Calculated properties

Zr-Ga compound Zr₂Ga (space group I4/mcm)
functional: r2SCAN
interband ε2 (0.5 eV): 61
interband ε2 (0.75 eV): 44
interband ε2 (1 eV): 27
interband ε2 (1.25 eV): 21
interband ε2 (1.5 eV): 16
interband ε2 (2 eV): 16

Ti₂CrMn₅B₂ (titanium chromium manganese boride) (space group P4/mbm)
functional: r2SCAN
magnetic moment: 0.62 μB/atom

ReTe₂ (rhenium telluride) (space group P-1)
functional: r2SCAN+rVV10 shifted to the HSE06 gap
calculated onset above band gap: 0.42 eV
onset of direct absorption at 10 per μm: 1.75 eV
direct absorption at 589 nm: 25 per μm
efficiency of an ideal solar cell 0.5 μm thick by direct absorption: 20.5 %

YbCuSi (space group P63/mmc)
functional: r2SCAN
permittivity at 633 nm (ε1): -13
permittivity at 633 nm (ε2): 12

AgBiSnSe4 (space group Imma)
functional: r2SCAN+rVV10
wavelength (dip in reflectance): 740 nm
reflectance (dip in reflectance): 30 %

Mo2Ir5Pt (space group Amm2)
functional: r2SCAN
remark: metallic, and in good metals electrons carry most of the heat
bulk over shear modulus: 2.04
longitudinal sound speed: 5.49 km/s
transverse sound speed: 2.99 km/s
mean sound speed: 3.34 km/s
Debye temperature: 407 K
minimum lattice thermal conductivity: 1.1 W/(m K)

Mg₂Co₅SiB₂ (space group P4/mbm)
functional: r2SCAN
states at the Fermi level: 0.22 per eV per atom

Ba-Ga-Al-Pb compound Ba₅Ga₂Al₃Pb (space group P-6m2)
functional: r2SCAN
unscreened plasma energy of free electrons: 2.16 eV
least unscreened plasma energy over polarisations: 1.71 eV
lowest plasmon: 9.77 eV
sunlight absorbed by an opaque piece: 49 %
daylight through a 10 nm film: 26 %
width of hyperbolic range: 0.00 eV

Zr₃TiF₁₅ (zirconium titanium fluoride) (space group C2/c)
functional: r2SCAN+U
energy above hull: 0.0 meV/atom
density: 4.37 g/cm³

Rb3La2NpSe6 (space group C2/m)
functional: r2SCAN+rVV10
mean Bader charge (Rb): 0.79 e
mean Bader charge (La): 1.85 e
mean Bader charge (Np): 1.82 e
mean Bader charge (Se): -1.31 e

Zr-Ni-Pd-Ga compound ZrNiPdGa (space group F-43m)
functional: r2SCAN
formation energy: -0.60 eV/atom

Ca₂BiNiO₆ (calcium bismuth nickel oxide) (space group P2₁/m)
functional: r2SCAN+U
bulk over shear modulus: 2.57
longitudinal sound speed: 5.73 km/s
transverse sound speed: 2.90 km/s
mean sound speed: 3.25 km/s
Debye temperature: 420 K
minimum lattice thermal conductivity: 1.2 W/(m K)

W-Mo-Rh compound WMo₄Rh₅ (space group P4/mmm)
functional: r2SCAN
bulk modulus: 295 GPa

K3Pb2PaS6 (space group C2/m)
functional: r2SCAN+rVV10
electron density of states mass: 19 m_e
effective density of conduction states at 300 K: 2.1e+21 per cm³
distance to the next conduction band: 0.12 eV
hole mass: 1.0 m_e
hole density of states mass: 2.8 m_e
effective density of valence states at 300 K: 1.2e+20 per cm³

Tb-Pt-Ga compound TbPtGa (space group Pnma)
functional: r2SCAN
elastic constant (C11): 152 GPa
elastic constant (C12): 87.7 GPa
elastic constant (C13): 92.4 GPa
elastic constant (C22): 201 GPa
elastic constant (C23): 112 GPa
elastic constant (C33): 184 GPa

Pt2CuGe (space group Cmcm)
functional: r2SCAN
formation energy: -0.35 eV/atom

K₂PI₅ (space group I4mm)
functional: r2SCAN+rVV10
distance to the next valence band: 0.20 eV

YHf₃Zr₂N₆ (yttrium hafnium zirconium nitride) (space group C2/m)
functional: r2SCAN
electrons per atom (filled shells, N 2p): 4.1
band centre from the Fermi level (filled shells, N 2p): -5.30 eV

C₇H₇Cl₂CuN₇ (space group P-1)
functional: r2SCAN+rVV10
site moments (Cu): 0.60 μB

Rb₃CeY₂S₆ (rubidium cerium yttrium sulfide) (space group C2/m)
functional: r2SCAN+rVV10
mean Bader charge (Rb): 0.80 e
mean Bader charge (Ce): 1.88 e
mean Bader charge (Y): 2.04 e
mean Bader charge (S): -1.39 e

Rh5Ir (space group Cmmm)
functional: r2SCAN
states at Fermi level with spin-orbit coupling: 1.12 per eV per atom
cohesive energy with spin-orbit coupling: 5.46 eV/atom

Sc₃Bi₂Te (scandium bismuth telluride) (space group C2/m)
functional: r2SCAN+rVV10
elastic constant (C44): 54.1 GPa
elastic constant (C55): 53.8 GPa
elastic constant (C66): 40.5 GPa
elastic constant (C15): -18.6 GPa
elastic constant (C25): 18.8 GPa
elastic constant (C35): 0.1 GPa

NaCaPO₄ (space group Cmcm)
functional: r2SCAN shifted to the HSE06 gap
refractive index at 589 nm (along a): 1.60
refractive index at 589 nm (along b): 1.62
refractive index at 589 nm (along c): 1.61

Li₄RuH₆ (lithium ruthenium hydride) (space group R-3c)
functional: r2SCAN
bulk over shear modulus: 1.07
longitudinal sound speed: 5.22 km/s
transverse sound speed: 3.36 km/s
mean sound speed: 3.69 km/s
Debye temperature: 538 K
minimum lattice thermal conductivity: 1.6 W/(m K)